Simulation summary

monoclinic disilver telluride was studied in DFT (r2SCAN) (remark: doubtful), where its D(E) averaged from about 0.4 eV below to about 0.4 eV above EF equals 0.040 states/eV per atom.